compound  symmetry  case  measured  theory  remark  result
PdPt2Zn8  Immm, No. 71  -  -  r2SCAN  -  electric field gradient (EFG) V_zz at platinum nuclei 8.47 ×10²¹ V/m²; η of the EFG at Pt 0.19
CaPtGe2Si  I4mm, No. 107  -  -  r2SCAN  -  electric field gradient (EFG) V_zz at platinum nuclei -12.1 ×10²¹ V/m²; η of the EFG at Pt 0.00
Pd2MnIn  Pmmm, No. 47  -  -  r2SCAN + SOC  -  orbital contribution to the Mn magnetic moment with spins oriented along the c axis 0.012 μB; orbital magnetic moment of manganese with spins along the b axis 0.013 μB
La6TcCl10  P1, No. 1  -  -  r2SCAN+rVV10  -  distance to the convex hull 2 meV atom⁻¹; E_coh 4.93 eV per atom; mass density 4.29 g/cm3
fergusonite lutetium orthoniobate  -  Lu-on-Nb antisite (LuNb), optimal growth conditions for forming the defect  -  r2SCAN with HSE06 band edges  -  E_form at the VBM (q = -1) 4.52 eV; E_form at the VBM (q = -2) 5.90 eV
alpha-quartz germanium oxide  -  P-F pair (PGe–FO)  -  HSE06  F_O–P_Ge(0) has rearranged away from the named sites; the host may rearrange around P_Ge(-1)  association energy (Fermi energy at the conduction band edge, energy cost of separating the pair) 0.14 eV
post-perovskite CaPtO3  -  electrons as charge carriers  -  HSE06 + SOC  -  300 K Seebeck coefficient when doped to 1e+18 carriers per cubic centimeter -677 uV/K; 300 K Seebeck coefficient when doped to 1e+19 carriers per cubic centimeter -479 uV/K; 300 K Seebeck coefficient when doped to 1e+20 carriers per cubic centimeter -284 uV/K; 300 K Seebeck coefficient when doped to 1e+21 carriers per cubic centimeter -115 uV/K
Pb2VO2(SeO3)2Cl  P2_1, No. 4  using the r²SCAN-relaxed structure  Pb2VO2(SeO3)2Cl (monoclinic): band gap 2.41 eV  G0W0 from HSE06  -  calculated band-gap energy 3.22 eV
SrZnOSe  P6_3mc, No. 186  p-type carriers  -  HSE06 + SOC  -  600 K Seebeck coefficient when doped to 1e+18 carriers per cubic centimeter 568 uV/K; 600 K Seebeck coefficient when doped to 1e+19 carriers per cubic centimeter 372 uV/K; 600 K Seebeck coefficient when doped to 1e+20 carriers per cubic centimeter 197 uV/K; 600 K Seebeck coefficient when doped to 1e+21 carriers per cubic centimeter 86 uV/K
Zr2Co2Ir  Immm, No. 71  -  -  r2SCAN  -  electric field gradient (EFG) V_zz at iridium nuclei 22.0 ×10²¹ V/m²; η of the EFG at Ir 0.60; size of the Ir NMR quadrupolar coupling C_Q 433 MHz; position of the highest-frequency peak in the iridium NQR spectrum 229 MHz
Sr2Au3Ga6  P-62m, No. 189  Au-197 Moessbauer spectrometry  -  r2SCAN  -  nuclear quadrupole splitting of Au -1.21 mm/s; electric field gradient (EFG) V_zz at gold nuclei -10.9 ×10²¹ V/m²; η of the EFG at Au 0.50
MnZnAl2  I-4m2, No. 119  -  -  r2SCAN + SOC  -  orbital contribution to the Mn magnetic moment with spins oriented along the c axis 0.017 μB; orbital moment μ_L of Mn for spins parallel to the a axis 0.018 μB